Computed values

Formula	Symmetry	Functional	Direct absorption edge (α = 1 μm⁻¹) [eV]	Calculated onset–gap separation (E_onset − E_gap) [eV]	Direct absorption edge (α = 10 μm⁻¹) [eV]	Absorption coefficient at 589 nm from direct transitions [per μm]	Photovoltaic efficiency limit of a 0.5 μm film from direct optical transitions [%]
InHfTaO6	P-31c	r2SCAN shifted to the HSE06 gap	5.24	0.62	5.60	0.00	0.0